Computed values

Task: estimate the result of a mean-field microkinetic model on rev-vdW-DF2 (worse than guessing on published processes) for thermally activated (plasma-free) ALD of TiN on TiN(100) exposing both N and Ti, half-cycles in the order Ti(CH3)Cl3, (CH3)3CNH2 (doses: 10 Pa for 2 s then 100 Pa for 10 s, with 5 s purges) (remark: this model missed its lab check; the model lacks some of a nitride's states, so a lack of growth may be false; growth from the precursor alone may be false; the model has no sink for the precursor's carbon, so any that stays limits growth; no growth of TiN; that may be false, as this functional puts deposition too far uphill).
Answer: net GPC (N, 100 °C) 0.00 atoms/nm² and net GPC (Ti, 100 °C) 0.00 atoms/nm²